HSE12s predicts that NbRuCo2 (space group No. 123) has an elastic constant C13 of 189.1 GPa, an elastic constant C33 of 402.6 GPa, an elastic constant C44 of 179.6 GPa, a Poisson's ratio (Hill average) of 0.273, a longitudinal speed of sound in a polycrystal of 6.692 km/s and a transverse speed of sound in a polycrystal of 3.742 km/s.